Calculations on the rhombohedral Pd2NiAu(11-20) surface (space group R-3m) (6.9 Å thick film) with r²SCAN+rVV10 yield a calculated electronic band gap of 0.00 eV. Calculations on monoclinic SrN (space group C2/m) with MS1 yield a calculated electronic band gap of 0.00 eV. With hybrid DFT (HSE06), we obtain for orthorhombic In2Ga3As3Sb2 (space group Imm2) a calculated electronic band gap of 0.20 eV. Calculations on CdZn3S3Se (space group P1) with DFT (PBEsol) yield a calculated electronic band gap of 1.37 eV. With hybrid DFT (HSE06), we obtain for the monoclinic La6BiSe5(0 1 0) surface (space group C2/m) (13.0 Å thick film) a calculated electronic band gap of 0.00 eV. With BEEF-vdW, we obtain for tetragonal Fe2Rh3Au3Al4 (space group I4/mmm) a calculated electronic band gap of 0.00 eV. With DFT (r2SCAN), we obtain for monoclinic La4AlIn3Se8 (space group Cm) a calculated electronic band gap of 0.36 eV. With BLYP, we obtain for orthorhombic Hf3TaSiC (space group Aem2) a calculated electronic band gap of 0.00 eV.